Calculated properties

At the ωB97X-D3(BJ) level, gaseous InH2(SiMe3) (name: dihydrido(trimethylsilyl)indium) shows a In-H distance (center to ligand) of 1.738 Å, a In-Si distance of 2.546 Å, a H-In-H angle of 114 degrees, a smallest H-In-Si angle of 122 degrees and a largest H-In-Si angle of 124 degrees.

According to ωB97X-D3(BJ), gaseous InH(OH2)⁺ (doublet, cation of: aquahydridoindium) has a In-H distance (center to ligand) of 1.756 Å, a In-O distance of 2.316 Å and a H-In-O angle of 98 degrees.